We ran r2SCAN+rVV10 on Y2In2SeS3 (P3m1) and found that its phonon cutoff frequency is 305 cm-1, its maximum longitudinal phonon frequency at the Gamma point is 305 cm-1, its ⟨ω_ph⟩ is 142 cm-1, its Debye characteristic temperature from the first moment of the phonon spectrum is 273 K, its maximum phonon gap is 0 cm-1 and its ZPE is 26.5 meV atom⁻¹. We ran r2SCAN+U+rVV10 on NiSO4 (P2_1/m) (absolute temperature 300 K) and found that its median mean free path of heat carriers is 21 nm, its median velocity of the phonons responsible for heat conduction is 2.8 km s⁻¹ and its median relaxation time of heat-carrying phonons is 6.7 ps. When tetragonal BaNi2As2 (I4/mmm) is calculated with DFT-r2SCAN, the ΔE_f is -0.7 eV/atom. When Ba3Fe2TeO9 (P6_3mc) (absolute temperature 300 K) is calculated with r2SCAN+U, the frequency at 50% cumulative lattice thermal conductivity for 100 nm grains is 62 cm-1 and the frequency at 90% cumulative lattice thermal conductivity for 100 nm grains is 213 cm-1.